Calculated properties

wurtzite AlN (0001) film sandwiched between short-circuited LaO-terminated LaNiO<sub>3</sub>(001) electrodes, ferroelectric thickness 8 cation layers, mismatch strain applied to the cubic perovskite LaNiO<sub>3</sub>, abrupt junctions, one domain by r2SCAN+rVV10 (remark: not checked against measurements; an electrode reconstructed; a band edge is near the Fermi level in r2SCAN+rVV10, so carriers may spill into the film) => out-of-plane polarization at the film center normalized to the bulk value 89 %
MeNH2 adsorbed on Si0.5Ge0.5(100)-(2×1), with one H on each dimer atom, molecularly adsorbed at 0.82 per nm² by RPBE-D3//r2SCAN+rVV10 (remark: not checked against measurements; one random arrangement of the alloy) => ΔE<sub>ads</sub> (negative means binding) -0.27 eV
reaction CH<sub>3</sub>CH<sub>2</sub>CH<sub>2</sub>CH<sub>3</sub>* → CH<sub>3</sub>CH<sub>2</sub>CH<sub>2</sub>CH<sub>2</sub>* + H* on Ru/Si-terminated CsCl-type RuSi(110) by rev-vdW-DF2 => C-H bond length in the transition state (breaking bond) 1.77 angstrom, magnitude of the imaginary frequency at the transition state in the rigid-slab approximation 562 cm-1, Q<sub>ads</sub>^TS (Bader, net) -0.22 e, zero-point vibrational energy correction to the forward reaction barrier -0.12 eV
bare (0001) face of ruthenium, reaction [C4H7O]* + Ru(chd)(CO)3 → [C4H7O]Ru(chd)(CO)2* + CO (Ru(chd)(CO)3 = tricarbonyl(1,3-cyclohexadiene)ruthenium) at a full inhibitor layer of butanal (bound by butanal → C4H7O* + ½ H2; 3.8 per nm²), less one molecule per cell,, 1.57 nm² surface unit cell by r2SCAN+rVV10 (remark: not checked against measurements; the top may be a constrained point on the way into the layer) => TS energy relative to separated reactants -0.09 eV
interstitial As at the Σ5 (001) twist grain boundary in diamond-cubic Si, charge 0, one solute atom per 1.48 nm² by HSE (remark: not checked against measurements) => segregation energy at the most stable site, relative to an interstitial site in bulk Si (negative = favorable segregation) -2.12 eV
C36 Zn<sub>2</sub>Nb [P6<sub>3</sub>/mmc] by rev-vdW-DF2 (remark: not checked against measurements) => formation free energy at 200 °C including harmonic vibrational contributions -0.116 eV atom⁻¹, formation free energy at 300 °C including harmonic vibrational contributions -0.107 eV atom⁻¹, formation free energy at 400 °C including harmonic vibrational contributions -0.098 eV atom⁻¹
Pca2₁ Hf<sub>0.5</sub>Zr<sub>0.5</sub>O<sub>2</sub> with 6.25% Ce on the cation sites, (001) film biaxially strained by -3%, one Hf<sub>15</sub>Zr<sub>15</sub>Ce<sub>2</sub>O<sub>64</sub> SQS, P reversal in 32 f.u., lowest path found, path unconstrained by HSE06 on r2SCAN+rVV10 geometries (remark: not checked against measurements; the path passes a structure below both polar states) => transition-state energy for polarization switching, relative to the initial polar state 38.1 meV per formula unit
bare (110) face of tungsten, reaction HfCp2Cl2 → Hf(C5H5)2Cl* + Cl* (HfCp2Cl2 = dichlorobis(cyclopentadienyl)hafnium) at a full inhibitor layer of bis(dimethylamino)dimethylsilane (bound by SiMe2(NMe2)2 → SiC4H12N* + C2H6N*; 1.3 per nm²), 1.48 nm² surface unit cell by optB88-vdW//r2SCAN+rVV10 (remark: not checked against measurements; its electronic state is in doubt; the inhibitors move aside, over an unknown barrier) => TS energy relative to separated reactants 0.89 eV, reaction barrier from the adsorbed state 1.42 eV
NiAl(110), terrace coverage 1.1 F/nm², etch step *AlF2 + *F → AlF3(g) (the Al is an adatom, and takes F from the terrace), surface unit cell of 0.92 nm² by r2SCAN+rVV10 (remark: not checked against measurements; another form of the site takes a further ligand with no barrier) => reaction energy including product desorption 1.33 eV, surface reaction energy before product desorption -0.16 eV, reaction energy to the adsorbed product in its lowest form found -0.85 eV
a-Si<sub>3</sub>N<sub>4</sub> with 4.3 NH<sub>2</sub>/nm² and 4.3 NH/nm², reaction [C2H3O2]* + Hf(NEtMe)4 → NEtMe* + [C2H3O2]Hf(NEtMe)3 (Hf(NEtMe)4 = tetrakis(ethylmethylamido)hafnium) at a full inhibitor layer of acetic acid (bound by AcOH + NH2* → C2H3O2* + NH3; 4.3 per nm²), less one molecule per cell,, 1.16 nm² supercell, gas pressure 10 Pa by transition-state theory on r2SCAN+rVV10 (remark: not checked against measurements; crowded by its periodic images; from a constrained structure, not a true saddle; its edge-sharing tetrahedra may be unusually reactive; one patch of a glass that a learned potential made; the slab has a lower form; with estimated vibrations) => log10(A / s⁻¹) for the reaction from the adsorbed state at 250 °C 13.1, log10[k(250 °C)/s⁻¹] for the adsorbed precursor state reacting -8.1
reaction HiPr-amd* → iPr-amd* + H* on Si-terminated CoSi2(111), HiPr-amd: N,N'-diisopropylacetamidine, iPr-amd: N,N'-diisopropylacetamidinate by rev-vdW-DF2 (remark: not checked against measurements) => energy of reaction with all species adsorbed separately -0.23 eV
loss of F⁺ from gas-phase CHF<sub>2</sub>CF<sub>2</sub>⁺ leaving neutral C<sub>2</sub>HF<sub>3</sub>, parent molecule: 1,1,2,2-tetrafluoroethyl radical by ωB97M-V//ωB97X-D3(BJ) (remark: not checked against measurements) => reaction energy for dissociation at 0 K 11.18 eV